We ran r²SCAN on interstitial C at the asymmetric 61.9° grain boundary (1 -5 5)/(-7 -1 1) (Σ17) in fluorite CoSi2 (site ranked 3 of 107 from the most stable by a learned potential, 0.99 solute atoms per nm²) (remark: not checked against measurements; may depend on the cell's size) and found that its E$_{seg}$ (vs. most stable site in bulk CoSi$_2$, negative = bound) is -0.50 eV.